Computed values

Compound  Space group  System  Functional  Enthalpy per atom at 1% tensile strain relative to zero strain [meV atom⁻¹]  Enthalpy per atom at 2.5% tensile strain relative to zero strain [meV atom⁻¹]  Enthalpy per atom at 5% tensile strain relative to zero strain [meV atom⁻¹]  Enthalpy per atom at 7.5% tensile strain relative to zero strain [meV atom⁻¹]
PtAl₂  Fm-3m  fluorite-type structure, under a constant hydrostatic pressure of 8 GPa, in tension along [111], other stresses relaxed, stress and strain counted from the hydrostatic state  r²SCAN  0.7  4.2  16.1  35.2